Simulation summary

Mg3ZnO4 (space group Pmmm) (+2.4% biaxial strain in the (001) plane, other dimensions held) was studied in TASK, where its calculated smallest direct gap equals 5.216 eV.
In1 Mn1 P1 (space group P4/nmm) was studied in r²SCAN+rVV10 (remark: doubtful: it includes the strain energy of another functional's geometry), where its energy of formation equals 0.0 eV/atom.
La4SbAs3 (space group Pm-3m) was studied in DFT-LDA, where its volume equals 29 Å³/atom.
Within HISS+SOC, Cl2 Se2 Ti1 (space group P-1) (keeping the ZrSe<sub>2</sub>Cl<sub>2</sub> lattice) is found to have a calculated smallest direct gap of 2.270 eV.